Computed values

Formula	Space group	Theory	Result
Sb8S3	R-3m	r2SCAN+rVV10	spectral width of the hyperbolic region 0.00 eV; C*ab 2; L* colour parameter 81; a* (CIE 1976 L*a*b*) -2; colour coordinate b* -1; solar absorption efficiency of a flat surface 45 %
NaAuTe	P63/mmc	r²SCAN	spectral width of the hyperbolic region 0.00 eV; C*ab 5.1; L* colour parameter 60; a* (CIE 1976 L*a*b*) 1; colour coordinate b* -5; solar absorption efficiency of a flat surface 70 %
V₂Mn₃Al	P3̄m1	r²SCAN	spectral width of the hyperbolic region 0.00 eV; C*ab 2; L* colour parameter 77; a* (CIE 1976 L*a*b*) -1; colour coordinate b* 2; minimum principal-axis plasma energy ħω_p,min 3.91 eV
Zr₃Mn₄Ge₄	Immm	r²SCAN	spectral width of the hyperbolic region 0.00 eV; C*ab 2; L* colour parameter 74; a* (CIE 1976 L*a*b*) 2; colour coordinate b* 1; minimum principal-axis plasma energy ħω_p,min 0.80 eV
LiSn₄Te₇	P3̄m1	r2SCAN+rVV10	spectral width of the hyperbolic region 0.00 eV; C*ab 9; L* colour parameter 67; a* (CIE 1976 L*a*b*) 5; colour coordinate b* -7; minimum principal-axis plasma energy ħω_p,min 1.69 eV
Cu₅Sn₂Te₇	C2	r²SCAN	spectral width of the hyperbolic region 0.00 eV; C*ab 4; L* colour parameter 59.9; a* (CIE 1976 L*a*b*) 2; colour coordinate b* -4; minimum principal-axis plasma energy ħω_p,min 2.05 eV
Zr₃S	P4₂/n	r²SCAN	spectral width of the hyperbolic region 0.00 eV; C*ab 1; L* colour parameter 80; a* (CIE 1976 L*a*b*) 0.00; colour coordinate b* 1; minimum principal-axis plasma energy ħω_p,min 1.57 eV
RePd3	P-6m2	r2SCAN+rVV10	spectral width of the hyperbolic region 0.00 eV; C*ab 4; L* colour parameter 85; a* (CIE 1976 L*a*b*) 2; colour coordinate b* 3; minimum principal-axis plasma energy ħω_p,min 5.01 eV
Zr2InN	P63/mmc	r²SCAN	spectral width of the hyperbolic region 0.00 eV; C*ab 3; L* colour parameter 79; a* (CIE 1976 L*a*b*) -3; colour coordinate b* 2; minimum principal-axis plasma energy ħω_p,min 3.61 eV
Rh₂ZrSi	Pnma	r²SCAN	spectral width of the hyperbolic region 0.00 eV; C*ab 1; L* colour parameter 78; a* (CIE 1976 L*a*b*) -1; colour coordinate b* -1; minimum principal-axis plasma energy ħω_p,min 1.97 eV
TmCuAl	P6̄2m	r²SCAN	spectral width of the hyperbolic region 0.00 eV; C*ab 1; L* colour parameter 78; a* (CIE 1976 L*a*b*) 0.00; colour coordinate b* 0.0; minimum principal-axis plasma energy ħω_p,min 3.84 eV
TiS	P6̄m2	r²SCAN	spectral width of the hyperbolic region 0.00 eV; C*ab 1; L* colour parameter 75; a* (CIE 1976 L*a*b*) 0.00; colour coordinate b* -1; solar absorption efficiency of a flat surface 50 %
α-Co₂Si	-	r²SCAN	spectral width of the hyperbolic region 0.00 eV; C*ab 5; L* colour parameter 79; a* (CIE 1976 L*a*b*) 0.00; colour coordinate b* 5; minimum principal-axis plasma energy ħω_p,min 2.67 eV
Heusler YCu₂In	Fm3̄m	r²SCAN	spectral width of the hyperbolic region 0.00 eV; C*ab 10; L* colour parameter 78; a* (CIE 1976 L*a*b*) -7; colour coordinate b* 8; minimum principal-axis plasma energy ħω_p,min 5.00 eV
Mg₇Pt₂Au₂	Imm2	r²SCAN	spectral width of the hyperbolic region 0.00 eV; C*ab 3; L* colour parameter 86; a* (CIE 1976 L*a*b*) 3; colour coordinate b* 1; minimum principal-axis plasma energy ħω_p,min 4.82 eV
2H-NbTe₂	-	r²SCAN	spectral width of the hyperbolic region 0.00 eV; C*ab 5; L* colour parameter 69; a* (CIE 1976 L*a*b*) -5; colour coordinate b* 0.0; minimum principal-axis plasma energy ħω_p,min 1.63 eV